Pt(111) surface with a 1/4 ML (2×2) oxygen overlayer in fcc hollow sites, C atom (in C9H9O3Ru; bonded to 2 H, C and Ru; C-C 1.43 Å, C-Ru 2.18 Å) of the adsorbed product of the step Ru(dmbd)(CO)3 → C9H9O3Ru* + H* (Ru(dmbd)(CO)3 dissociates at a C-H bond of one of the diene's methyls; dmbd = 2,3-dimethylbutadiene), adsorption density 0.94 nm⁻² by PBEsol ΔSCF on r2SCAN+rVV10 geometries (remark: its lab check passed, but had no case like this; the program warned about the relaxation's electronic state; the product may have lower forms) => C 1s core-level binding energy relative to EF (calibrated against one experimental peak) 283.89 eV
Ru(0001) with one hcp-bound O atom per four top-layer Ru atoms (2×2 periodicity), C atom (bonded to 2 H and 2 C) of intact adsorbed Si(nPr)(OMe)3, adsorption density 0.57 nm⁻² by r2SCAN ΔSCF on r2SCAN+rVV10 geometries (remark: its lab check passed, but had no case like this) => C 1s core-level binding energy relative to EF (calibrated against one experimental peak) 284.63 eV
hydroxylated hexagonal La₂O₃(0001) surface at a coverage of 10.0 OH nm⁻², C atom (bonded to 3 H and O) of intact adsorbed MeOH, adsorption density 0.83 nm⁻² by r2SCAN ΔSCF on r2SCAN+rVV10 geometries (remark: its lab check passed, but had no case like this; one of several forms of this termination; the surface is metastable, as it has a lower form; a bond of the surface opens; a little less sure, as it converged slowly) => C 1s binding energy (referenced to the vacuum level of the adsorbate-free surface, calibrated to one measured line) 290.49 eV
bare InP (110) substrate, C atom (in C6H18N3Sn; bonded to 3 H and N; C-N 1.45 Å; one of 4 alike) of reacted Sn(NMe2)4 (split into C6H18N3Sn (on In) and C2H6N (on P)), adsorption density 0.68 nm⁻² by PBEsol ΔSCF on r2SCAN+rVV10 geometries (remark: its lab check passed, but had no case like this; other products may be lower) => C 1s binding energy (referenced to the vacuum level of the adsorbate-free surface, calibrated to one measured line) 290.27 eV
pristine Ir(111), C atom (in C2H5N; bonded to 3 H and N) of the adsorbed product of the step NMe2* → MeN=CH2* + H* (earlier: NMe2 is adsorbed alone), adsorption density 0.98 nm⁻² by r2SCAN ΔSCF on r2SCAN+rVV10 geometries (remark: its lab check passed, but had no case like this; the product may have lower forms) => C 1s core-level binding energy relative to EF (calibrated against one experimental peak) 284.91 eV
hydroxylated α-Al2O3(0001), with 5.1 terminal OH and 5.1 bridging OH per nm², C atom (bonded to H and 2 C; one of 5 alike) of intact adsorbed aniline, coverage 0.73 per nm² by r2SCAN ΔSCF on r2SCAN+rVV10 geometries (remark: at best metastable, as a reacted form is lower; a bond of the surface opens) => C 1s binding energy (referenced to the vacuum level of the adsorbate-free surface, calibrated to one measured line) 291.24 eV
GaN(0001) with 75% NH₂ and 25% NH₃ on the top-layer Ga sites, C atom (in C5HF6O2, which has no bond to the surface; bonded to 3 F and C; one of 2 alike) of reacted hexafluoroacetylacetone (enol) (split into C5HF6O2 (with no bond to the surface) and H (on N)), adsorption density 0.95 nm⁻² by PBEsol ΔSCF on r2SCAN+rVV10 geometries (remark: its lab check passed, but had no case like this; the slab has an unscreened polarization field; the slab's own field lowers the top's lines by roughly 0.2 eV against the substrate's; other products may be lower) => C 1s binding energy (referenced to the vacuum level of the adsorbate-free surface, calibrated to one measured line) 295.84 eV
bare β-Si3N4(0001), C atom (bonded to 2 F and C, and to Si of the surface) of intact adsorbed hexafluorobutadiene, coverage 0.67 per nm² by PBEsol ΔSCF on r2SCAN+rVV10 geometries (remark: its lab check passed, but had no case like this; the surface is metastable, as it has a lower form; at best metastable, as a reacted form is lower) => C 1s binding energy (referenced to the vacuum level of the adsorbate-free surface, calibrated to one measured line) 294.20 eV
bare rutile SnO2(110), C atom (in C2H3O2; bonded to 2 O and C) of reacted acetic acid (split into C2H3O2 (on Sn) and H (on O)), coverage 0.78 per nm² by PBEsol ΔSCF on r2SCAN+rVV10 geometries (remark: its lab check passed, but had no case like this; other products may be lower; less sure, as electrons probably drifted into a level that the hole pulls down) => C 1s binding energy (referenced to the vacuum level of the adsorbate-free surface, calibrated to one measured line) 294.94 eV
(NH₂ + H)/Si(100)-(2×1) (one pair per dimer, all NH₂ on one side of the row), C atom (in C5H2F6O2; bonded to O and 2 C, and to Si of the surface) of reacted hexafluoroacetylacetone (enol) (inserted into a surface Si-Si bond), adsorption density 0.85 nm⁻² by r2SCAN ΔSCF on r2SCAN+rVV10 geometries (remark: its lab check passed, but had no case like this; other products may be lower) => C 1s binding energy (referenced to the vacuum level of the adsorbate-free surface, calibrated to one measured line) 291.05 eV
pristine Rh(111), C atom (in C5H7CuO2; bonded to O and 2 C; one of 2 alike) of the adsorbed product of the step Cu(acac)2 → Cu(acac)* + acac*, adsorption density 1.01 nm⁻² by RPBE ΔSCF on r2SCAN+rVV10 geometries (remark: its lab check passed, but had no case like this; the product may have lower forms) => C 1s core-level binding energy relative to EF (calibrated against one experimental peak) 285.79 eV
clean bixbyite In₂O₃(111) surface, C atom (bonded to 2 H, C and S) of intact adsorbed EtSH, adsorption density 0.56 nm⁻² by r2SCAN ΔSCF on r2SCAN+rVV10 geometries (remark: its lab check passed, but had no case like this; at best metastable, as a reacted form is lower) => C 1s binding energy (referenced to the vacuum level of the adsorbate-free surface, calibrated to one measured line) 291.27 eV